## orthorhombic UWC$_{2}$(001) slab (#62), 5.5 Å film
PBEsol+SOC results
near-Fermi-level density of states (DOS, window half-width ≈ 0.2 eV): 1.484 states/eV per atom

## monoclinic SnGeO$_{3}$ (#14), isolated sheet, 1 layer
HSEsol+SOC results
computed band gap: 3.34 eV

## tetragonal NiAg$_{2}$Al$_{4}$ (#107), neutral aluminum vacancy (V$_\text{Al}$) (next to 4 Ni), 35-atom cell, from the pure elements
r2SCAN results
remark: doubtful
energy of formation: 1.30 eV

## Al3Ga5P4As4 (P-1)
PET-OMat-S (machine-learned potential) results
volume per atom: 18.3 A^3/atom